First-principles data

Compound	Case	Method	Remark	Magnetic moment of the Mo impurity [μ_B]
Mo at the Σ5 (310)[001] symmetric tilt grain boundary in fcc Cu	substituting for Cu, 4.95 solute atoms per nm²	DFT-LDA	the functionals differ on the solute's moment	0.00